DFT results

the gas-phase ion-pair formation e⁻ + GeMe3(Me-amd) → GeMe2(Me-amd)⁺ + CH3⁻ + e⁻ (Me-amd: N,N'-dimethylacetamidinato) was studied in B2GP-PLYP-D3(BJ)//ωB97X-D3(BJ) (remark: not checked against measurements), where its thermodynamic threshold (T = 0 K) equals 7.65 eV. Cl⁻ formation from gaseous GaCl3(NH3) by electron-induced ion-pair dissociation, leaving GaCl2(NH3)⁺ was studied in B2GP-PLYP-D3(BJ)//ωB97X-D3(BJ) (remark: not checked against measurements), where its thermodynamic threshold (T = 0 K) equals 7.59 eV. Within B2GP-PLYP-D3(BJ)//ωB97X-D3(BJ), the gas-phase reaction e + C2F5CN → CF3CFCN + F⁺ + 2e (parent molecule: pentafluoropropionitrile) (remark: this method's mean absolute error is over its lab check's limit) is found to have a thermodynamic threshold (T = 0 K) of 21.86 eV. Within PBE0-D3(BJ)//ωB97X-D3(BJ), the gas-phase dissociative ionization e⁻ + Ga(tBu)3 → Ga(tBu)2⁺ + tBu + 2 e⁻ (remark: not checked against measurements) is found to have a thermodynamic threshold (T = 0 K) of 7.87 eV.